DFT results

According to PBEsol, CuAl (space group Fd-3m) has a DOS near E_F (about ±0.2 eV) of 0.411 states/eV per atom and an average electron speed at the Fermi level of 8.331 10⁵ m/s.
At the r2SCAN level, Zr₂CN (space group R3̄m) ((0001) plane strained biaxially by +1.5%) shows a DOS near E_F (about ±0.2 eV) of 0.244 states/eV per atom and an average electron speed at the Fermi level of 8.398 10⁵ m/s.
At the PBEsol level, Zr₃Ag intermetallic (space group Pm3̄m) shows a DOS near E_F (about ±0.2 eV) of 1.301 states/eV per atom and an average electron speed at the Fermi level of 2.852 10⁵ m/s.
According to LDA, Ge₂SiC (space group P3m1) has a DOS near E_F (about ±0.2 eV) of 0.428 states/eV per atom and an average electron speed at the Fermi level of 6.014 10⁵ m/s.
At the revTPSS level, FeSe2 (space group P-3m1) (remark: not the ground state) shows a DOS near E_F (about ±0.2 eV) of 0.977 states/eV per atom, an average electron speed at the Fermi level of 1.964 10⁵ m/s, a spin polarization around the Fermi energy of -60.89 % and a maximum local spin moment of 1.454 μB.
According to r2SCAN, a freestanding sheet of TaSnSe₂S₂ has a DOS near E_F (about ±0.2 eV) of 0.447 states/eV per atom.
At the r2SCAN level, GaSb (gallium antimonide) (space group P4/mmm) (at p = 6 GPa) shows a DOS near E_F (about ±0.2 eV) of 0.433 states/eV per atom.
According to PBEsol, a freestanding sheet of ReTe₂ (rhenium telluride) has a DOS near E_F (about ±0.2 eV) of 0.699 states/eV per atom.
According to r2SCAN, CuIn2GeO6 (space group P-6m2) (+2.4% biaxial strain in the (0001) plane) has a DOS near E_F (about ±0.2 eV) of 0.068 states/eV per atom, a spin polarization around the Fermi energy of -53.70 %, a maximum local spin moment of 0.698 μB, an E_strain of 8.206 meV atom⁻¹ and an average in-plane stress (tensile positive) of 4.798 GPa.
According to GFN1-xTB (tight binding), a sheet of NbWMo2S5Se3 has a DOS near E_F (about ±0.2 eV) of 0.586 states/eV per atom.
At the LDA level, cubic Laves phase CaNi₂ shows a DOS near E_F (about ±0.2 eV) of 0.924 states/eV per atom.
According to RPBE, WMo₂ intermetallic (space group C2/m) ((001) plane strained biaxially by +1%) has a DOS near E_F (about ±0.2 eV) of 0.542 states/eV per atom.
At the PBEsol level, PdCoAl₄ intermetallic (space group R3̄m) (at p = 10 GPa) shows a DOS near E_F (about ±0.2 eV) of 0.449 states/eV per atom.
At the r2SCAN+D3(BJ) level, ZrMoN2 (space group P-3m1) (+3% biaxial strain in the (11-20) plane) shows a DOS near E_F (about ±0.2 eV) of 0.285 states/eV per atom, an E_strain of 36.94 meV atom⁻¹ and an average in-plane stress (tensile positive) of 17.53 GPa.
At the rev-vdW-DF2 level, VSnPtSe₆ (vanadium tin platinum selenide) (space group P3m1) ((0001) plane strained biaxially by -1%) shows a DOS near E_F (about ±0.2 eV) of 0.354 states/eV per atom, a spin polarization around the Fermi energy of 69.97 %, a maximum local spin moment of 1.398 μB, an E_strain of 1.764 meV atom⁻¹ and an average in-plane stress (tensile positive) of -1.279 GPa.
According to PBE, ordered Sn₀.₅Ge₀.₅ (space group Fmmm) has a DOS near E_F (about ±0.2 eV) of 0.402 states/eV per atom.